Computed values

Compound; Space group; Case; Theory; Remark; Result
AuTe2I; Pmma; -3% biaxial strain in the (001) plane; PBE+D3; -; calculated bandgap 0.00 eV
Li2AuF5; Cmcm; -; LDA; doubtful: it relaxed to a cell whose proportions differ from the given one's by over 8%; formation enthalpy -2.14 eV atom⁻¹
TiMoN2; P-3m1; on the lattice of HfMoN2; r2SCAN; doubtful; average Fermi velocity 3.259 10⁵ m/s
WS2; -; nanosheet; HSE06@PBE; -; electron affinity (EA) 3.39 eV
Ga5Al3S8; P3m1; -; LDA; -; cell volume per atom 20.8 Å³ per atom
NaLiC2; Imm2; -; PBE; doubtful; "unit cell dimension a 4.041 Å; min. Li–1NN distance 2.317 Å; d_max from Li to its first coordination shell 2.317 Å"
WCu5; P6322; +3.6% shear strain between [1-100] and [11-20]; PBEsol; -; "DOS near EF (about ±0.4 eV) 0.657 states/eV per atom; strain energy per atom 2.980 meV atom⁻¹; τ 2.222 GPa"
MnFe3Ge8; C222; -2% uniaxial strain along [010]; LDA; -; "unit cell dimension a 4.876 Å; b lattice parameter 7.975 Å; unit cell dimension c 8.180 Å; calculated density 8.389 g/cm3; mean NN distance 2.461 Å; min. Ge–1NN distance 2.457 Å"
GaAl3O6; Pm; +1.6% biaxial strain in the (001) plane; PET-OMAD-S (machine-learned potential); -; "strain energy per atom 7.652 meV atom⁻¹; average of the two in-plane principal stresses (tension taken as positive) 7.835 GPa"
InGaO3; R-3; +1% biaxial strain in the (0001) plane; r2SCAN; -; "unit cell dimension a 5.291 Å; unit cell dimension c 14.02 Å; calculated density 6.817 g/cm3; mean NN distance 1.998 Å; min. Ga–1NN distance 1.968 Å; d_max from Ga to its first coordination shell 2.081 Å"
AgMgAuSn; F-43m; at 3 GPa; PBEsol; -; "unit cell dimension a 6.646 Å; calculated density 10.13 g/cm3; mean NN distance 2.878 Å; min. Sn–1NN distance 2.878 Å; d_max from Sn to its first coordination shell 2.878 Å; ΔV/V0 -3.171 %"
CrTaS4; P-6m2; -; rev-vdW-DF2; -; "unit cell dimension a 3.192 Å; unit cell dimension c 12.04 Å; calculated density 5.646 g/cm3; mean NN distance 2.390 Å; min. Cr–1NN distance 2.331 Å; d_max from Cr to its first coordination shell 2.331 Å"